{"compound": "Zn3In2Se6", "space_group": "R3", "method": "WC", "electron effective mass m* [m₀]": 0.10}
{"compound": "ordered Cd0.75Mg0.25Se0.625Te0.375", "space_group": "P3m1, No. 156", "method": "r²SCAN", "electron effective mass m* [m₀]": 0.12}
{"compound": "Ga4Al2AsSb5", "space_group": "C2", "system": "+0.5% biaxial strain in the (001) plane", "method": "r²SCAN", "electron effective mass m* [m₀]": 0.05}
{"compound": "Rb2LiAsF6", "space_group": "Fm-3m, No. 225", "system": "-3.6% axial strain along [001] at fixed cross-section", "method": "GGA-PBEsol", "electron effective mass m* [m₀]": 1.28}
{"compound": "potassium niobium oxide KNbO3", "space_group": "P4mm, No. 99", "system": "+1% equibiaxial strain in (110)", "method": "HSE06", "remark": "doubtful", "electron effective mass m* [m₀]": 0.43}
{"compound": "HgWF6", "space_group": "R-3m", "method": "GGA-PBEsol", "remark": "doubtful", "electron effective mass m* [m₀]": 6.06}
{"compound": "strontium indium oxide Sr3In2O6", "space_group": "I4/mmm, No. 139", "system": "-1.5% equibiaxial strain in (001)", "method": "HLE16", "electron effective mass m* [m₀]": 0.40}
{"compound": "C5H8Te3", "space_group": "C2/c, No. 15", "system": "under 2 GPa pressure", "method": "rVV10", "electron effective mass m* [m₀]": 0.55}